Simulation summary

C10H8As3O6Nb in C2 | rVV10 (remark: doubtful) | orientationally averaged effective hole mass (harmonic average) 5.800 m0
tetragonal TiPt2Al in P4/mmm, #123, -2% isotropic strain within the (001) plane | EAM (force field) (remark: doubtful: it relaxed to a cell whose proportions differ from the given one's by over 8%) | volume per atom 15 Å3/atom
trigonal InCdCrBr6 in P312, #149 | HSE | highest spin magnetic moment among all atomic sites 3.048 Bohr magnetons
hexagonal LaRuZn in P-62m, #189 | HLE17 | DOS near EF (about ±0.2 eV) 0.659 states/eV per atom
monoclinic MgAgGaSe3 in Cm, #8 | GGA-PBEsol | isotropic shear modulus μ (Hill approximation) 14.92 GPa | E_VRH 41.06 GPa | VRH Poisson's ratio 0.376 | longitudinal sound velocity vl (polycrystalline) 3.933 km s⁻¹ | transverse sound velocity vt of the polycrystalline aggregate 1.756 km s⁻¹
CrPt4Ag3 in I4/mmm | r²SCAN | net magnetization 0.4 μB/atom
LaCu2O4 in I41/a | GGA-PBEsol | enthalpy of formation -1.7 eV atom⁻¹
Sr2Cu2O5 in Pbam, -1.2% uniaxial strain along [100] | HSE (remark: doubtful) | theoretical direct gap Eg,dir 0.729 eV